Calculated properties

* CoNi2Zn (space group P4/mmm), (110) surface, 5.3 Å film: GGA-PBEsol density of states N(E) averaged over approximately EF ± 0.2 eV 1.091 states/eV per atom, spin polarisation in the vicinity of the Fermi level -61.11 %, largest local magnetic moment (spin contribution) 1.928 Bohr magnetons
* chalcopyrite AlAgSe2, Pb_Ag, sublattice concentration 1/10: r²SCAN lattice constant a 6.105 Å, cell length c 10.79 Å, average bond length at the dopant site (4 nearest neighbors) 2.956 Å, change in average atomic volume 2.106 %
* CdCaI4 (space group C2/m): N12-SX calculated widest band gap in the vicinity of the Fermi level 3.253 eV, calculated energy gap between occupied and unoccupied states 3.253 eV
* Au5Pd4 (space group I4/mmm): MS0 density of states N(E) averaged over approximately EF ± 0.2 eV 0.611 states/eV per atom
* SrY2Ni4Ga2 (space group C2/m), (010) surface, 6.1 Å film: r²SCAN vacuum work function 3.3 eV
* AlCr3 (space group Pm-3n), Pb_Al, sublattice concentration 1/8: mBEEF energy of substitution 2.8 eV
* NbRh2Al (space group P4/mmm), (110) surface, 4.1 Å film: GGA-PBEsol E_surf 2.5 J/m²
* IrTiHf2O8, film, in (010) orientation,, ~10 Å thick ({110} of the parent tetragonal lattice), outermost O replaced by S: HSE calculated energy gap 0.0 eV
* RuY2Ca(110) surface (space group P4/mmm), 12.0 Å thick: PET-MAD-S 1.6 (machine-learned potential) E_surf 0.9 J/m²
* Sn2CdPbSe4 (space group P2/m), Br_Se (next to 1 Cd, 2 Pb and 3 Sn), sublattice concentration 1/16: GGA-PBEsol calculated energy gap between occupied and unoccupied states 0.000 eV
* PbCaSr2Te4 (space group P2/m), neutral V_Te (next to 1 Ca, 2 Pb and 3 Sr), 32-atom supercell, referenced to the pure elements: r²SCAN formation energy E_f 3.5 eV
* Ba5Sr4 (space group I4/mmm), (100) surface, 7.2 Å film: r²SCAN calculated energy gap 0.0 eV
* BiSrLi(100) surface (space group Pnma), 16.2 Å thick: DFT-LDA (remark: doubtful: the cells may differ in a second way, such as a distortion that only some of them made, so their differences needn't come from the stated change) calculated energy gap 0.4 eV
* Ba2CuWO6 (space group I4/mmm): GGA-PBEsol (remark: doubtful: the moment doesn't fit the electron count, so bands are partly filled on this k-mesh) density of states N(E) averaged over approximately EF ± 0.4 eV 0.153 states/eV per atom, spin polarisation in the vicinity of the Fermi level -20.33 %, largest local magnetic moment (spin contribution) 0.570 Bohr magnetons
* Ta2NbB4 (space group P1): HSE V/N 10 Å³/atom
* ordered Ga0.5Al0.5N(010) surface (space group Cm), 6.3 Å thick: SevenNet-l3i5 (machine-learned potential) E_surf 1.9 J/m²
* FeSi2 (space group Cmce), Be substituting for Si (site 1 of 2), 3.12% Be: GGA-PBEsol calculated widest band gap in the vicinity of the Fermi level 0.681 eV, calculated energy gap between occupied and unoccupied states 0.000 eV; vs experiment: undoped FeSi2 (β, Cmce): band gap 0.85 eV (direct)
* Ga4Pd2RhBa (space group R-3m): GGA-PBEsol formation energy per atom -0.6 eV atom⁻¹
* Y2TaNbSi2 (space group P-4m2), neutral Y interstitial, 24-atom cell, from the pure elements: r²SCAN+D3(BJ)+SOC (remark: doubtful: it includes the strain energy of another functional's geometry) formation energy E_f 3.5 eV
* MnFe2Si (space group Fm-3m), Co substituting for Fe, 1 in 16: GGA-PBEsol density of states N(E) averaged over approximately EF ± 0.4 eV 0.796 states/eV per atom, spin polarisation in the vicinity of the Fermi level 83.82 %, total magnetization of the cell 25 Bohr magnetons, largest local magnetic moment (spin contribution) 2.477 Bohr magnetons
* PdIrLa2(110) surface (space group P4/mmm), 10.1 Å thick: GGA-PBEsol E_surf 0.8 J/m²
* Sn2CaTe3(10-10) surface (space group P-3m1), 15.4 Å thick: GGA-PBEsol ionization potential (IP) 4.8 eV
* ZnLu2O4 (space group C2/m), neutral Lu_i, 28-atom simulation cell: WC (remark: doubtful) calculated widest band gap in the vicinity of the Fermi level 0.920 eV
* CsK2CdF5 (space group Immm): PET-MAD-S 1.6 (machine-learned potential) (remark: without LO-TO splitting) highest-frequency Γ mode without LO–TO splitting 461 cm-1
* clinopyroxene MgGeO3 (space group C2/c), Sn_Ge, sublattice concentration 1/8: optB86b-vdW (remark: doubtful: it includes the strain energy of another functional's geometry) energy of substitution 0.7 eV
* W2VGe3Si3(110) surface (space group I4mm), 4.6 Å thick: GAM vacuum work function 4.3 eV
* Zr3CAs (space group Cmcm), Si_As, sublattice concentration 1/6: r²SCAN density of states N(E) averaged over approximately EF ± 0.4 eV 0.426 states/eV per atom
* Nb2W2Mo3 (space group C2/m): GGA-PBEsol density of states N(E) averaged over approximately EF ± 0.2 eV 0.498 states/eV per atom, Voigt–Reuss–Hill shear modulus 117.1 GPa, polycrystalline Young's modulus (Hill) 306.0 GPa, ν_VRH 0.306, polycrystalline longitudinal elastic wave velocity vl 5.794 km s⁻¹, shear sound speed (polycrystalline) 3.062 km s⁻¹
* CuSr2O3 (space group Immm), Zr_Cu, sublattice concentration 1/5: r²SCAN+SOC density of states N(E) averaged over approximately EF ± 0.4 eV 0.245 states/eV per atom
* Ba2AuZn3 (space group Fmmm), Ga substituting for Au, 1 in 4: r²SCAN+SOC (remark: doubtful) energy of substitution 0.6 eV
* ordered W0.5Mo0.5S1.5Se0.5 (space group Pmc21), Sb_S (site 3 of 3), sublattice concentration 1/12: r²SCAN-L (remark: doubtful: the moment doesn't fit the electron count, so bands are partly filled on this k-mesh) total magnetization of the cell 0.880 Bohr magnetons, largest local magnetic moment (spin contribution) 0.121 Bohr magnetons
* BaAuBiSe3 (space group P21/m): PET-OMAD-S (machine-learned potential) K0 34 GPa